Computed values

crystal; case; method; remark; result
bare cubic TaN(100), distorted; "C atom (bonded to H, C and N, and to Ta of the surface; one of 2 alike) of intact adsorbed pyridine, coverage 0.65 per nm²"; r2SCAN on r2SCAN+rVV10 geometries; "the thin slab distorts; the surface is metastable, as it has a lower form"; "Bader charge of C (ground state) 0.22 e; Bader charge of C (with the core hole, counting its charge) -0.90 e; adsorbate's gain of Bader electrons with the core hole (which overstates the charge transfer) 0.76"
CH3-terminated amorphous SiO2 (4.1 Si-CH3 nm⁻²); "C atom (bonded to 3 H and O; C-O 1.42 Å; one of 2 alike) of intact adsorbed Hf(OMe)4, coverage 0.69 per nm²"; r2SCAN on r2SCAN+rVV10 geometries; one small patch, and a learned potential made the glass; "Bader charge of C (ground state) 0.57 e; Bader charge of C (with the core hole, counting its charge) -0.56 e; adsorbate's gain of Bader electrons with the core hole (which overstates the charge transfer) 0.10; range of the initial-state C 1s shifts over the like atoms (highest less lowest) 0.22 eV"